{"formula": "baddeleyite-type hafnia", "case": "yttrium–niobium defect pair (Y_Hf–Nb_Hf), charge +1, spin 1/2, about C1 symmetry, nucleus: Hf with 7 O at 2.06 to 2.18 Å, 2.16 Å from the atom with the most spin", "xc": "DD-PBE0 on HSE06 geometries", "net spin on the atom (in its Voronoi cell) [electrons]": -0.014}
{"formula": "diamond cubic Si", "sg": "Fd-3m", "case": "Se on Si's site next to interstitial F, charge 0, spin 1/2, about Cs symmetry, nucleus: Se with 3 Si at 2.41 to 2.42 Å and 1 F at 2.50 Å, part of the defect, 2.42 Å from the atom with the most spin", "xc": "DD-PBE0 on HSE06 geometries", "remark": "probably depends on the cell's size; sensitive to the k-mesh", "net spin on the atom (in its Voronoi cell) [electrons]": 0.035}